NaCl-type silver chloride, -1.5% uniaxial strain along [110] / LDA (remark: doubtful) / hole mass (harmonic mean over directions) 0.636 m_e
sodium indate (No. 166), +2.4% biaxial strain in the (0001) plane / PBE (remark: doubtful) / hole mass (harmonic mean over directions) 3.304 m_e
lanthanum yttrium oxide (No. 156), on the lattice of LaScO3 / PBEsol (remark: doubtful) / hole mass (harmonic mean over directions) 1.998 m_e
ordered Na<sub>0.5</sub>Li<sub>0.5</sub>Ta<sub>0.5</sub>Nb<sub>0.5</sub>O<sub>3</sub> (No. 146) / PBE / hole mass (harmonic mean over directions) 2.916 m_e
CaLaAlO4 (I4mm) / PBEsol / hole mass (harmonic mean over directions) 1.385 m_e
ordered InTe<sub>0.5</sub>Se<sub>0.25</sub>S<sub>0.25</sub> (No. 156) / r2SCAN+D3(BJ)-ATM+SOC / hole mass (harmonic mean over directions) 0.143 m_e
Sr2HfZrO6 (P4/mmm) / r2SCAN (remark: doubtful) / hole mass (harmonic mean over directions) 1.252 m_e
ZrSiC<sub>2</sub> (No. 160) / PBE / hole mass (harmonic mean over directions) 0.819 m_e
ordered RbIn<sub>0.5</sub>Al<sub>0.5</sub>Se<sub>2</sub> (No. 121) / PBEsol / hole mass (harmonic mean over directions) 0.603 m_e / shear modulus (Hill average) 13.38 GPa / Young's modulus (Hill average) 33.70 GPa / elastic constant C11 40.65 GPa / elastic constant C12 11.40 GPa
Ba3Zr2SnO9 (Cmmm), at 10 GPa / r2SCAN (remark: doubtful) / hole mass (harmonic mean over directions) 1.181 m_e
Zn3SSeTe (Imm2) / PBE / hole mass (harmonic mean over directions) 0.230 m_e
GeTiO<sub>3</sub> (No. 99) / rev-vdW-DF2 / hole mass (harmonic mean over directions) 0.642 m_e
InGaAlP<sub>3</sub> (No. 8) / PBEsol+D3(BJ) / hole mass (harmonic mean over directions) 0.260 m_e
ordered Ge<sub>0.5</sub>Si<sub>0.5</sub>O<sub>2</sub> (No. 31), +1.5% shear strain between [001] and [100] / r2SCAN / hole mass (harmonic mean over directions) 1.288 m_e / energy relative to the unstrained cell 1.167 meV/atom / shear stress 2.921 GPa
ordered Cd<sub>0.5</sub>Zn<sub>0.5</sub>S<sub>0.5</sub>Se<sub>0.5</sub> (No. 156), -0.75% biaxial strain in the (0001) plane / PBEsol+D3(BJ) / hole mass (harmonic mean over directions) 0.287 m_e
lead metastannate (No. 221), at 5 GPa / LDA (remark: doubtful) / hole mass (harmonic mean over directions) 1.366 m_e
ordered Mg<sub>0.125</sub>Zn<sub>0.875</sub>O (No. 160) / PBE / hole mass (harmonic mean over directions) 0.520 m_e
ordered Sn<sub>0.5</sub>Ge<sub>0.5</sub>O<sub>2</sub> (No. 31), +4.5% uniaxial strain along [100] / LDA / hole mass (harmonic mean over directions) 1.441 m_e
ZrSi2O6 (C222), at 6 GPa / LDA (remark: doubtful) / hole mass (harmonic mean over directions) 1.587 m_e
anatase titanium dioxide, +1% biaxial strain in the (110) plane, other dimensions held / RPBE (remark: doubtful) / hole mass (harmonic mean over directions) 1.534 m_e; vs observed: unstrained TiO2 (anatase, I41/amd): hole mass = 0.8 m_e (298 K)
ordered Cs<sub>0.5</sub>K<sub>0.5</sub>PbBr<sub>3</sub> (No. 123) / PBEsol / hole mass (harmonic mean over directions) 0.138 m_e
thortveitite-type indium germanate, +1.6% uniaxial strain along [100], other dimensions held / PBE / hole mass (harmonic mean over directions) 1.067 m_e / energy relative to the unstrained cell 1.728 meV/atom / uniaxial stress, positive in tension 3.087 GPa
PbZrO<sub>2</sub>Se (No. 99), -2% biaxial strain in the (100) plane / GLLB-SC / hole mass (harmonic mean over directions) 0.654 m_e
ordered W<sub>0.5</sub>Mo<sub>0.5</sub>O<sub>2</sub> (No. 187), -1% biaxial strain in the (0001) plane / optB88-vdW / hole mass (harmonic mean over directions) 0.504 m_e / energy relative to the unstrained cell 4.859 meV/atom / mean in-plane stress, positive in tension -6.993 GPa
α-sodium hydroxide (No. 63), -1.5% uniaxial strain along [100] / revPBE+D3(BJ) (remark: doubtful) / hole mass (harmonic mean over directions) 2.354 m_e
LaYAl<sub>2</sub>O<sub>6</sub> (No. 155) / PBE / hole mass (harmonic mean over directions) 0.994 m_e
ordered W<sub>0.75</sub>Mo<sub>0.25</sub>S<sub>1.5</sub>Se<sub>0.5</sub> (No. 156), +3% uniaxial strain along [11-20] / optB88-vdW / hole mass (harmonic mean over directions) 0.754 m_e / energy relative to the unstrained cell 10.14 meV/atom / uniaxial stress, positive in tension 5.521 GPa
zirconium disulfide (No. 14), -0.8% biaxial strain in the (010) plane / PBEsol / hole mass (harmonic mean over directions) 0.426 m_e / energy relative to the unstrained cell 0.863 meV/atom / mean in-plane stress, positive in tension -0.638 GPa
germanium dioxide (No. 15), +1% biaxial strain in the (001) plane, other dimensions held / PBEsol (remark: doubtful) / hole mass (harmonic mean over directions) 5.865 m_e
MgCd<sub>2</sub>Zn<sub>3</sub>O<sub>6</sub> (No. 21), -1% biaxial strain in the (010) plane / PBEsol+D3 / hole mass (harmonic mean over directions) 0.353 m_e
ordered Y<sub>3</sub>Sc<sub>0.5</sub>In<sub>0.5</sub>N<sub>4</sub> (No. 12), +4.5% uniaxial strain along [100] / r2SCAN / hole mass (harmonic mean over directions) 0.538 m_e / energy relative to the unstrained cell 26.91 meV/atom / uniaxial stress, positive in tension 13.95 GPa
ordered Mg<sub>0.75</sub>Zn<sub>0.25</sub>Se (No. 156) / PBE / hole mass (harmonic mean over directions) 0.430 m_e